| Compound | Space group | Case | Theory | Remark | Result |
|---|---|---|---|---|---|
| ReRh2 | Cmcm | -2% biaxial strain in the (010) plane | r2SCAN+SOC | - | DOS within ~0.2 eV of E<sub>F</sub> 0.591 states/eV per atom; strain energy E<sub>s</sub> 24.31 meV atom⁻¹; mean in-plane normal stress in the tension-positive convention -14.57 GPa |
| CaNi<sub>2</sub>Al | R-3m, no. 166 | in the CaNi<sub>2</sub>Ga lattice | r2SCAN | - | DOS within ~0.2 eV of E<sub>F</sub> 0.582 states/eV per atom; mean magnitude of the group velocity on the Fermi surface 4.672 10⁵ m/s; intraband plasma frequency ω<sub>p</sub> (isotropic average) 5.323 eV; ab-plane unscreened plasma frequency 6.215 eV; Drude ħω_p (c-axis component) 2.783 eV; direction-averaged ρλ 10.36 10⁻¹⁶ Ω m² |
| Hf<sub>3</sub>Sb | Pm-3m, no. 221 | - | rev-vdW-DF2 | - | DOS within ~0.2 eV of E<sub>F</sub> 1.100 states/eV per atom; mean magnitude of the group velocity on the Fermi surface 3.350 10⁵ m/s |
| HfSnSe<sub>2</sub>Te<sub>2</sub> | C2/m, no. 12 | (100)-plane biaxial strain: -1% | r2SCAN+D3(BJ) | doubtful: it relaxed to a cell whose proportions differ from the given one's by over 8% | DOS within ~0.2 eV of E<sub>F</sub> 0.258 states/eV per atom; strain energy E<sub>s</sub> 1.595 meV atom⁻¹; mean in-plane normal stress in the tension-positive convention -0.917 GPa |
| MgYZnGa | F-43m | on the lattice of MgYAuGa | HSE06 | - | DOS within ~0.2 eV of E<sub>F</sub> 0.209 states/eV per atom; mean magnitude of the group velocity on the Fermi surface 6.615 10⁵ m/s |
| Ge<sub>6</sub>SiC | P3m1, no. 156 | (0001)-plane biaxial strain: +1.5% | r2SCAN | - | DOS within ~0.2 eV of E<sub>F</sub> 0.059 states/eV per atom; strain energy E<sub>s</sub> 5.347 meV atom⁻¹; mean in-plane normal stress in the tension-positive convention 2.816 GPa |
| RuMoCN | Amm2, no. 38 | - | PBEsol | doubtful: the average over energy may be far from the value at the Fermi level itself, and can even change the other way | DOS within ~0.2 eV of E<sub>F</sub> 0.461 states/eV per atom |
| MgY<sub>2</sub>Zn | Fm-3m, no. 225 | - | LDA (VWN)+SOC | - | DOS within ~0.2 eV of E<sub>F</sub> 1.115 states/eV per atom; mean magnitude of the group velocity on the Fermi surface 2.461 10⁵ m/s |
| NaBaAgVSe<sub>4</sub> | I-4, no. 82 | - | r2SCAN+rVV10 | - | DOS within ~0.2 eV of E<sub>F</sub> 0.431 states/eV per atom; spin polarisation of the electronic states near the Fermi level 98.95 %; maximum site-projected spin moment 1.230 Bohr magnetons |
| CdTaN<sub>2</sub> | P4/mmm, no. 123 | - | r2SCAN | - | DOS within ~0.2 eV of E<sub>F</sub> 0.243 states/eV per atom; mean magnitude of the group velocity on the Fermi surface 6.948 10⁵ m/s; intraband plasma frequency ω<sub>p</sub> (isotropic average) 5.532 eV; ab-plane unscreened plasma frequency 5.983 eV; Drude ħω_p (c-axis component) 4.497 eV; direction-averaged ρλ 12.50 10⁻¹⁶ Ω m² |
| W3Ta | Pm-3n | - | rev-vdW-DF2 | doubtful | DOS within ~0.2 eV of E<sub>F</sub> 0.683 states/eV per atom |
| CrFe2Pd2 | I4/mmm | at 1.5 GPa | PBEsol+SOC | doubtful: the result may owe much to the strain of another method's geometry | DOS within ~0.2 eV of E<sub>F</sub> 1.034 states/eV per atom; maximum site-projected spin moment 2.526 Bohr magnetons |
| HfTiSe<sub>2</sub>Te<sub>2</sub> | Pm, no. 6 | - | r2SCAN+rVV10 | - | DOS within ~0.2 eV of E<sub>F</sub> 0.280 states/eV per atom |
| Mo<sub>3</sub>B<sub>4</sub> | Immm, no. 71 | - | r2SCAN+D3(BJ)-ATM | - | DOS within ~0.2 eV of E<sub>F</sub> 0.406 states/eV per atom |
| NiCuTe | F-43m | at 10 GPa | MS2 | - | DOS within ~0.2 eV of E<sub>F</sub> 0.454 states/eV per atom; mean magnitude of the group velocity on the Fermi surface 6.762 10⁵ m/s |
| Ba2ZnSbO6 | Fm-3m | on the lattice of Ba2MgSbO6 | WC | - | DOS within ~0.2 eV of E<sub>F</sub> 0.959 states/eV per atom |